Computed values

Gd2(BO3)F3 (space group P21/c); HSE06; calculated energy band gap: 7.37 eV
Sr₂Cu₄As₃P (space group P-4m2, no. 115); r2SCAN; calculated energy band gap: 0.00 eV